First-principles data

r²SCAN+D3(BJ) predicts that a neutral Cs vacancy defect in RhKCs₂Cl₆ (space group Fm3̄m, #225) (supercell size: 40 atoms, reference: pure elements) has a formation energy of 5.37 eV. PBEsol predicts that neutral antisite P on the In sublattice (site 1 of 7) in In₇N₂PAs₄ (space group Imm2, #44) (supercell size: 28 atoms) has a theoretical occupied-unoccupied gap of 0.000 eV.